Calculated properties

Formula  Symmetry  System  Theory  Electron work function [eV]
PbIn2P2  P63/mmc  (10-11) surface  r²SCAN+rVV10  3.9
ZrAs  Cmcm  (110) surface  DFT (r2SCAN)  4.8
AlOs3Sc2  P63/mmc  (0001) surface  DFT (r2SCAN)  3.5
NiCu2Si  P21/m  (010) surface, no spin  DFT (r2SCAN)  5.0